Computed values

Formula	Symmetry	Case	Functional	Remark	Result
In₅AlP₄Sb₂	P3m1	+1.5% uniaxial strain parallel to [1-100]	GAM	-	elastic strain energy 1.102 meV/atom; σ (uniaxial, tension positive) 0.945 GPa
ordered Ag₂AuTa₀.₅Nb₀.₅S₄	P-4m2	(001) in-plane biaxial strain of -3%	r2SCAN+SOC	-	elastic strain energy 9.981 meV/atom; average of the two in-plane principal stresses (tension taken as positive) -2.092 GPa
Mo₂Si₃C₅	R3m	under uniaxial strain of -1.5% in the [0001] direction, other dimensions fixed	SevenNet-l3i5 (machine-learned potential)	-	elastic strain energy 3.409 meV/atom; σ (uniaxial, tension positive) -6.526 GPa
ScAlN2	I41/amd	-3% biaxial strain in the (110) plane	PET-OMat-S (machine-learned potential)	-	elastic strain energy 31.41 meV/atom; average of the two in-plane principal stresses (tension taken as positive) -17.26 GPa
In6WO12	R-3	+3% biaxial strain in the (0001) plane	r2SCAN	-	elastic strain energy 17.17 meV/atom; average of the two in-plane principal stresses (tension taken as positive) 7.039 GPa
AlBPSb	P3m1	(0001) in-plane biaxial strain of +2%	r2SCAN+D3(BJ)	-	elastic strain energy 10.30 meV/atom; average of the two in-plane principal stresses (tension taken as positive) 4.305 GPa
MgBeCd₄Se₂Te₄	C2	+2% uniaxial strain parallel to [010]	PBEsol	-	elastic strain energy 0.990 meV/atom; σ (uniaxial, tension positive) 0.553 GPa
Pb3CdSe4	C2/m	-2.25% biaxial strain in the (010) plane, other dimensions held	GFN1-xTB (tight binding)	-	elastic strain energy 14.00 meV/atom; average of the two in-plane principal stresses (tension taken as positive) -4.133 GPa
GdCuO2	P63/mmc	-2% biaxial strain in the (0001) plane	rigid-ion Morse (force field)	doubtful: it relaxed to a cell whose proportions differ from the given one's by over 8%	elastic strain energy 6.206 meV/atom; average of the two in-plane principal stresses (tension taken as positive) -3.248 GPa
Ca4As2BrI	R-3m	+4.5% shear strain between [11-20] and [1-100]	LDA	-	elastic strain energy 4.961 meV/atom; shear stress 1.274 GPa
TaVTi4Ga2	I4/mmm	+2% biaxial strain in the (001) plane, other dimensions held	SevenNet-l3i5 (machine-learned potential)	doubtful: it relaxed to a cell whose proportions differ from the given one's by over 8%	elastic strain energy 9.910 meV/atom; average of the two in-plane principal stresses (tension taken as positive) 4.715 GPa
LaCuS₂	P3m1	shear strain of +0.75% between the [0001] and [1-100] directions	MACE-MPA-0 (machine-learned potential)	-	elastic strain energy 0.078 meV/atom; shear stress 0.141 GPa
orthorhombic tridymite (SiO₂)	C222₁	-3% uniaxial strain parallel to [001]	LDA	-	elastic strain energy 2.658 meV/atom; σ (uniaxial, tension positive) -1.616 GPa
HfTiRuPtSb₂	Cc	+0.8% uniaxial strain parallel to [010]	r2SCAN+rVV10	-	elastic strain energy 0.714 meV/atom; σ (uniaxial, tension positive) 1.436 GPa
ordered CuGaS₀.₅Te₁.₅	C2	shear strain of +5.4% between the [100] and [010] directions	r2SCAN	-	elastic strain energy 9.573 meV/atom; shear stress 2.278 GPa
Sn2TiS2Se4	P-3m1	+1.5% biaxial strain in the (0001) plane	MACE-MPA-0+D3(BJ) (machine-learned potential)	-	elastic strain energy 4.255 meV/atom; average of the two in-plane principal stresses (tension taken as positive) 1.914 GPa
ordered SnS₀.₄Se₀.₄Te₀.₂	R3m	(10-10) in-plane biaxial strain of -1.2%	r2SCAN	doubtful: the cell's symmetry or starting geometry may have kept it from a lower structure	elastic strain energy 7.178 meV/atom; average of the two in-plane principal stresses (tension taken as positive) 0.156 GPa
PbGe₈Si₃	P3m1	shear strain of +0.75% between the [1-100] and [11-20] directions	LAK	-	elastic strain energy 0.226 meV/atom; shear stress 0.392 GPa
Al₆P₂AsSb₃	P3m1	(11-20) in-plane biaxial strain of +3%	r2SCAN	-	elastic strain energy 19.70 meV/atom; average of the two in-plane principal stresses (tension taken as positive) 4.049 GPa
Sc2AlN3	Immm	-1.5% uniaxial strain along [001], other dimensions held	r2SCAN	-	elastic strain energy 3.908 meV/atom; σ (uniaxial, tension positive) -7.645 GPa
Be₄Se₃O	P-43m	under uniaxial strain of +2% in the [110] direction, other dimensions fixed	N12	-	elastic strain energy 3.220 meV/atom; σ (uniaxial, tension positive) 3.976 GPa
chalcopyrite MgSiN2	I-42d	+2% biaxial strain in the (001) plane	PET-OMAD-S (machine-learned potential)	-	elastic strain energy 4.078 meV/atom; average of the two in-plane principal stresses (tension taken as positive) 2.945 GPa
B19 TiPd	Pmma	+1.12% shear strain between [001] and [100]	SevenNet-l3i5 (machine-learned potential)	-	elastic strain energy 0.053 meV/atom; shear stress 0.095 GPa
YSc₂InN₄	Pmm2	(010) in-plane biaxial strain of +1%	optPBE-vdW	-	elastic strain energy 2.541 meV/atom; average of the two in-plane principal stresses (tension taken as positive) 3.187 GPa